compound; case; method; remark; result
amorphous SiO2 with 4.1 OH/nm²; "reaction Mo(CO)6 → Mo(CO)5* + CO at a full inhibitor layer of butanoic acid (bound by nPrCOOH + OH* → C4H7O2* + H2O; 3.4 per nm²), less one molecule per cell,, surface cell area 1.45 nm², p = 10 Pa"; transition-state theory on optB88-vdW//r²SCAN+rVV10; "not checked against measurements; one patch of a glass that a learned potential made; the slab has a lower form; with estimated vibrations"; log10 of the rate constant of the reaction from the adsorbed state in s⁻¹ (250 °C) 0.8
non-crystalline Si3N4 with areal densities of 4.3 F and 4.3 NH per square nanometre; "reaction Ru(tmm)(CO)3 → RuC7H6O3* (in which the surface's Si-N bond parts; Ru(tmm)(CO)3 = tricarbonyl(trimethylenemethane)ruthenium), surface cell area 1.16 nm², p = 10 Pa"; transition-state theory on optB88-vdW//r²SCAN+rVV10; "r2SCAN+rVV10 missed its lab check on sticking probabilities; its edge-sharing tetrahedra may be unusually reactive; one patch of a glass that a learned potential made; the slab has a lower form; with estimated vibrations"; log10 of the rate constant of the reaction from the adsorbed state in s⁻¹ (250 °C) -6.6
amorphous Al2O3 with 7.2 OH/nm²; "reaction MoCl5 → MoCl4* + Cl* at a full inhibitor layer of trichloro(propyl)silane (bound by Si(nPr)Cl3 + H* → SiC3H7Cl2* + HCl; 2.7 per nm²), surface cell area 1.11 nm², p = 10 Pa"; transition-state theory on optB88-vdW//r²SCAN+rVV10; "not checked against measurements; from a constrained structure, not a true saddle; one patch of a glass that a learned potential made; the slab has a lower form; with estimated vibrations"; log10 of the rate constant of the reaction from the adsorbed state in s⁻¹ (400 °C) -1.3